Simulation summary

| formula | symmetry | system | theory | remark | isotropic ²⁷Al HFCC [MHz] | ²⁷Al anisotropic hyperfine constant b (A∥ = a + 2b) [MHz] |
|---|---|---|---|---|---|---|
| wurtzite aluminium nitride | P6<sub>3</sub>mc, #186 | Ru substitutional on Al, charge 0, spin 1/2, about C1 symmetry, nucleus: Al with 4 N at 1.88 to 1.89 Å, 3.15 Å from the atom with the most spin | DD-PBE0 on HSE06 geometries | the isotropic part lacks core polarization | 15.9 | 0.99 |